Calculated properties

Formula; Space group; Theory; Result
BaHoCuTe₃; Cmcm; r2SCAN+rVV10; "occupied Te 5s band center relative to the valence band maximum -11.03 eV; occupation n_5p per Te atom 4.9; occupied Te 5p band center relative to the valence band maximum -2.65 eV"
Rb₃Sc₃TiSe₈; R-3m; r2SCAN+rVV10; occupied Se 4p band center relative to the valence band maximum -2.20 eV
ordered NaGaTe₁.₅Se₀.₅; C2; r2SCAN+rVV10; "occupied Te 5p band center relative to the valence band maximum -1.72 eV; occupation n_4p per Se atom 4.7; occupied Se 4p band center relative to the valence band maximum -2.23 eV"
RbAcSnSe3; P21/m; r2SCAN+rVV10; "occupied Sn 5s band center relative to the valence band maximum -5.92 eV; occupation n_5p per Sn atom 2.0; occupation n_4p per Se atom 4.7; occupied Se 4p band center relative to the valence band maximum -1.88 eV"
RbGeVTe₃; P2₁/m; r2SCAN+rVV10; "occupied V 3d band center relative to the valence band maximum -1.62 eV; occupation n_5s per Te atom 1.8; occupied Te 5s band center relative to the valence band maximum -11.18 eV; occupation n_5p per Te atom 4.5; occupied Te 5p band center relative to the valence band maximum -2.69 eV"
CsNpVCl6; P312; r2SCAN+U; "occupied V 3d band center relative to the valence band maximum -0.89 eV; occupation n_3p per Cl atom 5.5; occupied Cl 3p band center relative to the valence band maximum -3.40 eV"
Y2AcIn3Te6; C2/m; r2SCAN+rVV10; "occupied Ac 5f band center relative to the valence band maximum -4.08 eV; occupation n_5s per Te atom 1.7; occupied Te 5s band center relative to the valence band maximum -11.67 eV; occupation n_5p per Te atom 4.5; occupied Te 5p band center relative to the valence band maximum -3.24 eV"
ordered KTe₀.₅Se₁.₅; P2₁/c; r2SCAN+rVV10; occupied Se 4p band center relative to the valence band maximum -1.18 eV
CdIn₄I₆; P4/mnc; r2SCAN+rVV10; occupied I 5p band center relative to the valence band maximum -2.17 eV
Na₂SnIr₂S₆; C2/m; r2SCAN; occupied S 3p band center relative to the valence band maximum -3.25 eV
TlCu₂SnCl₈; P-1; r2SCAN+U+rVV10; "occupied Sn 5s band center relative to the valence band maximum -8.91 eV; occupation n_5p per Sn atom 1.8; occupation n_3p per Cl atom 5.4; occupied Cl 3p band center relative to the valence band maximum -2.80 eV"
K₂PbCl₈; C2/m; r2SCAN+rVV10; occupied Cl 3p band center relative to the valence band maximum -1.41 eV